InGaTe2 [Pnma]
functional: r²SCAN+rVV10
energy above competing phases: 12 meV/atom

InV3O8 [No. 11]
functional: r2SCAN
formation energy: -2.30 eV/atom